Simulation summary

LAK on r2SCAN geometries predicts that an O atom (bonded to 1 In, 1 Ga and 2 Zn; 3.98 Å from the defect) at an O vacancy holding one H (charge +1; as H on metal; the missing O was bonded to 1 In, 2 Ga and 1 Zn; nearest metals Zn at 2.0 Å, Ga at 2.2 Å, In at 2.3 Å, Zn at 3.3 Å and Ga at 3.4 Å) in glassy InGaZnO₄ (remark: such values missed their lab check; a learned potential made the glass; includes a lasting rearrangement of the glass; the sign means little, as η is near 1) has a quadrupole coupling C_Q of ¹⁷O of 1.14 MHz.